Computed values

r²SCAN run on MoSi2-type FeAl2 in I4/mmm finished: shear modulus = 120 GPa, Young's modulus = 274 GPa
r²SCAN run on KZnCrO4F in C2/c, monoclinic finished: formation energy = -2.10 eV/atom
r²SCAN run on CaGeN2 in I-42d, tetragonal finished: net magnetic moment = 0.00 μB/atom
r²SCAN run on AgGeSbSe3 in P3_1, trigonal finished: volume = 25.6 Å³/atom
r²SCAN run on ScFe(110) in Pm-3m, cubic finished: surface energy = 0.75 J/m2
HSE06+D3 run on Zn2AsI in I-42d, tetragonal finished: net magnetic moment = 0.00 μB/atom
r²SCAN+U run on SrLaNbVO6 in Pc, monoclinic finished: bulk modulus = 155 GPa
r²SCAN run on ScGe in Cmcm, orthorhombic finished: theoretical band gap = 0.00 eV
r²SCAN run on AlGe2Si2As in Imm2, orthorhombic finished: volume = 21.9 Å³/atom
HSE run on (NO)(PF6) in P1, triclinic finished: theoretical least direct gap = 4.94 eV
Boltzmann equation in r²SCAN run on Be2GeSiN4 in Pc finished: share of the lattice thermal conductivity that is tunnelling between modes at 300 K by the Boltzmann equation in r2SCAN = 0.00 %, ratio of the best direction's lattice thermal conductivity to the worst's at 300 K by the Boltzmann equation in r2SCAN = 1.04, lattice thermal conductivity in its worst direction at 300 K by the Boltzmann equation in r2SCAN = 74.15 W/(m K), mean width of the phonons, as a share of their frequency, at 300 K by the Boltzmann equation in r2SCAN = 0.20 %, mean lattice thermal conductivity in r2SCAN at 300 K = 75.2 W/(m K)
r²SCAN+U run on BaCu10O6 in P4_22_12, tetragonal finished: bulk modulus = 84 GPa